Simulation summary

With HSE06, we obtain for boron-site germanium (site 3 of 5) in triclinic GaB$_{5}$P$_{6}$ in P1, triclinic (site fraction 1/10) a substitution energy of 2.47 eV.